Calculated properties

With rMGGAC, we obtain for delafossite GaAgO2 (R-3m) a strong-absorption onset (α = 10 μm⁻¹) of 3.397 eV, an optical reflectance for 589 nm light of 17.17 %, a RI at 589 nm of 2.415, a k at 589 nm of 0.000, a RI at 193 nm of 1.054 and a k at 193 nm of 1.080.
With hybrid DFT (HSE06), we obtain for AlAuBa2O4 (P4/mmm) a strong-absorption onset (α = 10 μm⁻¹) of 3.973 eV, an optical reflectance for 589 nm light of 14.02 %, a RI at 589 nm of 2.197, a k at 589 nm of 0.000, a RI at 193 nm of 1.970 and a k at 193 nm of 0.586.
With DD-r²SCANH, we obtain for TaBiO4 (C2) a strong-absorption onset (α = 10 μm⁻¹) of 5.302 eV, an optical reflectance for 589 nm light of 13.66 %, a RI at 589 nm of 2.172, a k at 589 nm of 0.000, a RI at 193 nm of 2.880 and a k at 193 nm of 1.436.
With EV93, we obtain for RbYO2 (R-3m) a strong-absorption onset (α = 10 μm⁻¹) of 4.709 eV, an optical reflectance for 589 nm light of 9.740 %, a RI at 589 nm of 1.903, a k at 589 nm of 0.076, a RI at 193 nm of 2.093 and a k at 193 nm of 0.823.
Calculations on YSbO2F2 (P-4m2) with DD-r²SCANH yield a strong-absorption onset (α = 10 μm⁻¹) of 4.734 eV, an optical reflectance for 589 nm light of 12.71 %, a RI at 589 nm of 2.108, a k at 589 nm of 0.000, a RI at 193 nm of 1.808 and a k at 193 nm of 0.789.
With DFT (PBEsol), we obtain for BaKSb (P4/nmm) a strong-absorption onset (α = 10 μm⁻¹) of 1.798 eV, an optical reflectance for 589 nm light of 37.38 %, a RI at 589 nm of 3.714, a k at 589 nm of 1.225, a RI at 193 nm of 0.822 and a k at 193 nm of 1.123.
Calculations on AgLuF4 (P4/mmm) with PBE0-1/3 yield a strong-absorption onset (α = 10 μm⁻¹) of 9.255 eV, an optical reflectance for 589 nm light of 4.098 %, a RI at 589 nm of 1.508, a k at 589 nm of 0.000, a RI at 193 nm of 1.601 and a k at 193 nm of 0.001.
With hybrid DFT (HSE06), we obtain for PbNa2OTe (P4/mmm) a strong-absorption onset (α = 10 μm⁻¹) of 1.050 eV, an optical reflectance for 589 nm light of 19.15 %, a RI at 589 nm of 2.493, a k at 589 nm of 0.364, a RI at 193 nm of 1.352 and a k at 193 nm of 1.316.
With MVS, we obtain for SrKSb (P4/nmm) a strong-absorption onset (α = 10 μm⁻¹) of 2.663 eV, an optical reflectance for 589 nm light of 21.33 %, a RI at 589 nm of 2.716, a k at 589 nm of 0.020, a RI at 193 nm of 0.847 and a k at 193 nm of 1.293.
Calculations on AlCuO2 (R-3m) with GAM yield a strong-absorption onset (α = 10 μm⁻¹) of 2.657 eV, an optical reflectance for 589 nm light of 18.51 %, a RI at 589 nm of 2.483, a k at 589 nm of 0.236, a RI at 193 nm of 1.765 and a k at 193 nm of 0.655.
Calculations on KBiS2 (P-3m1) with M11-L yield a strong-absorption onset (α = 10 μm⁻¹) of 2.790 eV, an optical reflectance for 589 nm light of 24.90 %, a RI at 589 nm of 2.992, a k at 589 nm of 0.000, a RI at 193 nm of 1.037 and a k at 193 nm of 1.675.
Calculations on Mg2SrSb2 (I4/mmm) (on the lattice of SrMg2Bi2) with SCAN yield a strong-absorption onset (α = 10 μm⁻¹) of 1.906 eV, an optical reflectance for 589 nm light of 44.93 %, a RI at 589 nm of 4.741, a k at 589 nm of 1.216, a RI at 193 nm of 0.721 and a k at 193 nm of 2.028.